Simulation summary

crystal; system; theory; total Bader charge summed over the adsorbate atoms, net of nuclear charge [e]; adsorbate-induced work-function shift, Δφ [eV]
Nb(NtBu)(NEt2)3 adsorbed on bare Cu(111); adsorbed without dissociation, 0.67/nm²; r2SCAN+rVV10; 0.01; -1.06